First-principles data

MoW3VC4N in Cm (+2.25% uniaxial deformation along [100]) was studied in LDA, where its density of states within about 0.2 eV of the Fermi energy equals 0.171 states/eV per atom. Within rev-vdW-DF2, Mo3WO12 in Pm ((001) in-plane biaxial strain of -0.5%) is found to have an a-axis length of 3.849 Å, a b lattice parameter of 3.703 Å, a length of lattice vector c of 14.29 Å, a calculated density of 5.413 g/cm^3, a mean distance to the closest neighbouring atom of 1.777 Å and a smallest first-neighbour distance of tungsten of 1.710 Å.